Calculated properties

With HISS, we obtain for C on O's site in α-Al2O3 (space group R-3c) (net spin 0 μB at charge +6 and 1 μB at charge +5, in a metastable form at charge +6) (remark: it has rearranged away from the named sites; one charge is never the lowest (negative U); the same atoms are lower as another defect; an unsure charge correction; such values missed their lab check) a lattice relaxation energy in charge state +6, starting from the relaxed structure of charge state +5 of 2.61 eV, a Huang–Rhys factor on the q = +6 potential energy surface, starting from the q = +5 structure of 35, an effective phonon frequency ħΩ for charge state +6 in the +6/+5 configuration coordinate diagram of 70 meV, a lattice relaxation energy in charge state +5, starting from the relaxed structure of charge state +6 of 2.64 eV, a Huang–Rhys factor on the q = +5 potential energy surface, starting from the q = +6 structure of 32 and an effective phonon frequency ħΩ for charge state +5 in the +6/+5 configuration coordinate diagram of 78 meV.

With G0W0@ωB97X-D3(BJ)//ωB97X-D3(BJ), we obtain for gaseous ZrCl3(dmae) (name: trichloro(2-dimethylaminoethoxo)zirconium) (remark: not checked against measurements) a binding energy of occupied level 7, counted from the highest, with levels of like energy grouped of 12.5 eV, a binding energy of occupied level 8, counted from the highest, with levels of like energy grouped of 12.8 eV, a binding energy of occupied level 9, counted from the highest, with levels of like energy grouped of 13.8 eV, a binding energy of occupied level 10, counted from the highest, with levels of like energy grouped of 14.3 eV, a binding energy of occupied level 11, counted from the highest, with levels of like energy grouped of 14.9 eV and a binding energy of occupied level 12, counted from the highest, with levels of like energy grouped of 15.1 eV.

Calculations on zinc substituted on the Cu sublattice at the symmetric (112)[1-10] tilt grain boundary in θ-CuAl2 (1.21 solute atoms per nm²) with RPBE (remark: not checked against measurements; may include another fault beside the boundary; a lower structure may exist) yield a segregation energy from the same sort of site in bulk CuAl2 (negative if bound) at the most stable site of -0.13 eV.

With HSE06+D3(BJ), we obtain for an O dangling bond (backed by two Hf) near the interface of amorphous HfO2 on monolayer WS2 (1.2 Å into the amorphous HfO2 from interface 2) (remark: one site in one model; a metastable level; the defect moves or rebonds away from this site; this method missed its lab check) a +1/0 transition energy above the valence-band top of single-layer WS2 of 0.49 eV.

With GGA-PBEsol, we obtain for Cl diffusion within the Σ5 symmetric tilt grain boundary with (210) boundary plane and [001] tilt axis in fcc Rh (remark: the same calculation in r2SCAN missed its lab check) an E_segr vs the solute in its ground-state site in bulk Rh (<0 = bound) of -1.58 eV.

With PBEsol ΔSCF on r²SCAN geometries, we obtain for carbon replacing boron (CB) in h-boron nitride (at the measured lattice, charge -1, atom: B with 3 N at 1.43 to 1.46 Å, 2.5 Å from the defect) (remark: such values missed their lab check, which had only other elements) a B 1s binding energy shift with respect to the pristine bulk of -1.70 eV.

Calculations on an O atom (bonded to 1 Ga and 3 Zn; 3.31 Å from the defect) at interstitial H (charge -1; as a hydroxyl; nearest metals Ga at 2.5 Å, Ga at 2.5 Å, Ga at 2.6 Å, Ga at 3.0 Å and Ga at 3.1 Å) in a-GaZnO (Ga:Zn = 2:1) with r²SCAN (remark: not checked against measurements; a learned potential made the glass; metals trap two of the electrons; includes a lasting rearrangement of the glass; without the cell's charged background, about 0.2 eV higher per unit of positive charge; with the core hole its sign may differ) yield an initial-state ΔBE(O 1s) vs. the O mean in the defect-free film of 0.09 eV and an O 1s binding energy shift in the initial-state approximation, relative to the same atom without the defect of -0.01 eV.

Calculations on an O atom (bonded to 3 Ga; 2.49 Å from the defect) at an O vacancy holding one H (charge +1; as H on metal; the missing O was bonded to 1 In and 2 Ga; nearest metals Ga at 1.7 Å, In at 2.2 Å, Ga at 2.8 Å, Ga at 3.0 Å and Ga at 3.3 Å) in a-InGaO (In:Ga = 1:5) with r²SCAN (remark: such values missed their lab check; a learned potential made the glass; includes a lasting rearrangement of the glass) yield a ¹⁷O quadrupolar coupling constant C_Q of 6.11 MHz and an asymmetry parameter of the nuclear quadrupole interaction of 0.31.

With HSE06 on r²SCAN geometries, we obtain for a Zn atom (bonded to 4 O; 2.53 Å from the defect) at interstitial H (charge +1; as a hydroxyl; nearest metals Zn at 2.5 Å, In at 2.6 Å, In at 2.7 Å, In at 2.9 Å and In at 3.1 Å) in a-InZnO (In:Zn = 5:1) (remark: such values missed their lab check; a learned potential made the glass) a nuclear quadrupole coupling constant C_Q of ⁶⁷Zn of 36.7 MHz.

With rev-vdW-DF2//r²SCAN+rVV10, we obtain for the removal of one surface atom as IrF4(g) on initially bare Ir(100), after adsorbing 13.6 F per nm² (1.18 nm² cell) (remark: not checked against measurements; an upper bound) a minimum removal energy over the sites sampled, any ligands coming from the surface of 3.42 eV.

With RPBE//rev-vdW-DF2, we obtain for the reaction Ru(acac)2(CO)2* + O* → Ru(CH3C(O)CHC(CH2)O)(acac)(CO)2* + OH* on Ru(0001) precovered with 5.0 O per nm² (1.59 nm² cell, acac: acetylacetonate) (remark: the clean surface's cell may differ in width) a transition-state energy relative to that on the clean surface, both referenced to the gas phase of 0.92 eV.

Calculations on Ni migration by the vacancy mechanism in ZrSi2 (space group Cmcm) (on Si's site, paired with a vacancy of Si, axes c < a < b, rich limits set by the pure elements or spontaneous vacancies, ignoring other compounds) with RPBE on r²SCAN geometries (remark: the same calculation in r2SCAN missed its lab check; diffusion in real samples may be far faster) yield an activation energy of diffusion with equilibrium vacancies, Zr-rich of 1.23 eV and an activation energy of diffusion with equilibrium vacancies, Si-rich of 2.06 eV.

With LAK on r²SCAN geometries, we obtain for a Ga atom (bonded to 4 O; 3.49 Å from the defect) at an O vacancy holding one H (charge +1; as H on metal; the missing O was bonded to 3 In; nearest metals In at 2.0 Å, In at 2.5 Å, In at 3.2 Å, In at 3.3 Å and Ga at 3.5 Å) in amorphous oxide with a metal composition of In:Ga:Zn = 3:2:1 (remark: such values missed their lab check; a learned potential made the glass; the sign means little, as η is near 1) a ⁷¹Ga quadrupolar coupling constant C_Q of 15.3 MHz.

With GGA-PBEsol, we obtain for a single Mo adatom at an A step (with a square microfacet) of Re(0001) (remark: the same calculation in r2SCAN+rVV10 missed its lab check on barriers) a diffusion barrier for hops on the terrace above the step of 0.498 eV, an Ed for hopping along the lower side of the step edge of 0.781 eV, an interlayer hopping barrier Ea, upper step edge → lower terrace of 1.157 eV, an EES (hopping), descent saddle relative to terrace saddle of 0.807 eV, a descent saddle-point energy for the exchange mechanism, relative to the upper-edge adsorption site of 0.654 eV and an Ehrlich–Schwoebel barrier for exchange (step-descent saddle energy minus terrace saddle energy) of 0.303 eV.

With HSE, we obtain for a chlorine–magnesium defect pair (ClO–MgGa) in β-gallium oxide (space group C2/m, No. 12) (charge +1, spin 1/2, on the O site with 3 Ga at a mean 1.91 Å and the Ga site with 6 O at a mean 2.00 Å, about C1 symmetry, nucleus: Mg with 5 O at 1.95 to 2.17 Å and 1 Cl at 2.40 Å, part of the defect, 2.17 Å from the atom with the most spin) (remark: the isotropic part lacks core polarization) a ²⁵Mg Fermi contact term a_iso of 1.81 MHz and a b(²⁵Mg) = (A∥ − a)/2 of -0.27 MHz.

With r²SCAN with HSE06 band edges, we obtain for Si on O's site in rhombohedral LaAlO3 (space group R-3c) (remark: an unsure finite-size correction; a charge may not be stable) a ZPL energy for hole capture by the +3 charge state of 3.20 eV, a reorganisation energy λ for hole capture by a centre of charge +3 of 1.50 eV, a ⟨ħω⟩ (h⁺ capture, initial q = +3) of 42 meV, a lower-bound Huang-Rhys factor for capture of a hole by the defect with charge +3 of 35.8, a classical barrier ΔEb for non-radiative hole capture in the +3 charge state of 0.48 eV and a FWHM at 300 K of the luminescence from hole capture by a centre of charge +3 of 0.72 eV.

Calculations on the reaction HfCp(NH)Cl3* → Hf(HCl)CpNCl2* on Hf/N-terminated HfN(100) with harmonic transition-state theory on r²SCAN+rVV10//rev-vdW-DF2 (remark: the same calculation in rev-vdW-DF2 missed its lab check on barriers; an adsorbate's ring lies on the surface, and has nearly left its metal; probably too high; no saddle, and the path may rise further) yield a log10 of the reverse rate constant in s⁻¹ at 300 °C of 8.4.

With rev-vdW-DF2, we obtain for the reaction MoH2Cp2* → MoHCp2* + H* on Mo(111) (remark: it probably has a faster way to split) a ν_imag of the transition state (magnitude, slab frozen) of 204 cm⁻¹, a transition-state net Bader charge of the adsorbate of -1.83 e and a ZPVE correction to the forward barrier height of -0.03 eV.

With LAK ΔSCF on r²SCAN geometries, we obtain for an O atom (neighbours Zn at 1.96 Å (which has 4 O), Ga at 2.03 Å (5 O), In at 2.11 Å (6 O), In at 2.33 Å (6 O)) in amorphous oxide with a metal composition of In:Ga:Zn = 2:3:1 (defect-free, quenched sample 6) (remark: not checked against measurements; a learned potential made the glass) an O 1s chemical shift in binding energy, referenced to the average of all O sites in the defect-free film of 0.08 eV.

Calculations on Si–Cl bond rupture by F⁻(aq) in the post-halogen-etch silicon model cluster Si(SiH3)3–Cl (1 further explicit water, etchant at 1 mol/L, associative path) with ωB97M-V/C-PCM//B3LYP-D4 (remark: this method missed its lab check; rough, as its top isn't a saddle; with so few waters the barrier may be far off) yield a ΔG‡(25 °C, largest rise from reactants or any earlier minimum) of 26.2 kJ mol⁻¹ and a per-bond log10 TST rate (rate in s⁻¹) for 1 M etchant at T = 25 °C of 8.2.

With HSE, we obtain for Si self-diffusion along the Σ5 (310)[001] symmetric tilt grain boundary in diamond-cubic Si (charge 0) (remark: not checked against measurements) a total activation energy for diffusion along [001] of 3.50 eV and a total activation energy for diffusion along [1-30] of 3.36 eV.

Calculations on the aqueous cleavage of the Sn-O bond of Sn(OH)3-OZn(OH)(H2O)2 (a cluster model of an oxide of In, Ga, Zn or Sn, such as IGZO or ITO) by H2O2 (keeping its O-O bond) (3 further explicit waters, etchant at 1 mol/L, an alternative to the lowest path found, a path on which the metal first binds the new group) with ωB97M-V/C-PCM//B3LYP-D4 (remark: this method missed its lab check; the metal has fewer neighbors than in many solids, so may react far more easily than its film; the metal may hold too few waters; ωB97M-V's barriers on metals are below measured ones; forms with a further bridge, which can be much lower, were left out) yield a ΔG‡(25 °C, largest rise from reactants or any earlier minimum) of 48.6 kJ mol⁻¹.

With r²SCAN on HSE06 geometries, we obtain for a carbon–hafnium defect pair (CO–HfZr) in baddeleyite (zirconia) (charge +1, spin 1/2, on the O site with 3 Zr at a mean 2.09 Å, about C1 symmetry, nucleus: Zr with 7 O at 2.07 to 2.25 Å, 3.06 Å from the atom with the most spin) (remark: the isotropic part is numerically unsure by about 3 MHz; the isotropic part lacks core polarization; in a test radical the isotropic part was over 25% off the all-electron value) a ⁹¹Zr isotropic hyperfine coupling constant of -4.30 MHz.

Calculations on aqueous acid attack by H3O⁺ on cluster-modeled SiO2 (Si(OH)2F-OSi(OH)3) with hydrolytic Si-O bond rupture (6 further explicit waters, etchant at 1 mol/L, associative path) with LC-ωPBE-D3(BJ)/SMD//B3LYP-D4 (remark: this method missed its lab check; probably too high, as the hydronium must stay beside the bond) yield a ΔG‡(25 °C, largest rise from reactants or any earlier minimum) of 63.2 kJ mol⁻¹ and a per-bond log10 TST rate (rate in s⁻¹) for 1 M etchant at T = 25 °C of 1.7.